Calculated properties

formula & space group & system & theory & remark & result \\
\hline
rhombohedral lanthanum aluminium oxide & - & interstitial F diffusion, q=-1 & HSE & this method missed its lab check & E$_{mig}$ for diffusion in three dimensions 0.73 eV \\
TaP$_2$Se$_6$ & R3, No. 146 & - & r²SCAN+rVV10 & - & layer strain upon isolation from the bulk 0.4 %; bulk interlayer spacing 6.48 Å; shortest distance between atoms in adjacent layers 3.74 Å \\